Formula, System, Theory, Remark, ΔΦB for electrons (P away from electrode − P toward electrode) [eV]
short-circuited Mo(110)/Pca2_1-Hf0.5Zr0.5O2(001)/Mo(110) heterostructure, "8 cation planes thick, ordered alloy, bcc Mo strained to fit the film, abrupt single-domain model, polarization counted from cubic fluorite, with V in place of all the outermost cations and 1/2 O added for each outermost cation at its top interface, at the bottom electrode", RPBE on r2SCAN+rVV10 geometries, the same calculation in r2SCAN+rVV10 missed its lab check; sensitive to spin; includes any change in the interface's bonding, 0.21
short-circuited capacitor of tetragonal P4mm PbTiO3(001) with Ru-terminated RuAl(001) electrodes, "16 cation planes thick, ending in TiO2 below and PbO above, CsCl-type RuAl strained to fit the film, abrupt single-domain model, at the top electrode", PBEsol on r2SCAN+rVV10 geometries, "the same calculation in r2SCAN+rVV10 missed its lab check; the electrode is strained by up to 8.0%; carriers spilled into the film in r2SCAN+rVV10, so barriers and fields reflect a pinned band edge, not the interface; includes any change in the interface's bonding", -0.12